Simulation summary

Task: estimate the HISS result for an As dangling bond (backed by one As, one Ga and one In) with O in place of the As near the interface of Al2O3 on As-terminated In0.5Ga0.5As(001) (interface 1 (Al₂O₃ on the upper As-terminated In₀.₅Ga₀.₅As(001) face), 0.9 Å into the In₀.₅Ga₀.₅As) (remark: one site in one model; shallow levels aren't counted; includes a wider rearrangement of the stack).
Answer: stable charge state at the VBM of In₀.₅Ga₀.₅As 1 e and stable charge state for the Fermi level at the In₀.₅Ga₀.₅As conduction band minimum -2 e